Compound, Symmetry, Case, Method, Remark, Result
VPtS2Se2, Pm, on the lattice of TaPtS2Se2, vdW-DF-cx, -, magnetization M 0.2 Bohr magnetons per atom
Ag2AlF5, Immm, -, GGA-PBEsol, -, mean atomic volume 13 Å3/atom
NiFe3O6, Cmmm, -, AM05, not the ground state, DOS near EF (about ±0.2 eV) 1.054 states/eV per atom; spin polarisation of the electronic states near the Fermi level -74.03 %; highest spin moment of any atom 2.349 μB
Nb2Ir3, I4/mmm, -, PET-OMat-S (machine-learned potential), -, E_f -0.4 eV per atom
TiZr2C2, Immm, -, GAM, -, E_f -0.2 eV per atom
VAu2, Cmcm, -, HLE17, -, DOS near EF (about ±0.4 eV) 0.592 states/eV per atom; highest spin moment of any atom 2.749 μB
Ir12Co2Ni, I4/m, -, vdW-DF-cx, -, DOS near EF (about ±0.4 eV) 1.155 states/eV per atom; spin polarisation of the electronic states near the Fermi level -0.82 %; highest spin moment of any atom 0.823 μB
Sn2HgSeTe2, Imm2, -, HSE, -, calculated E_gap 0.0 eV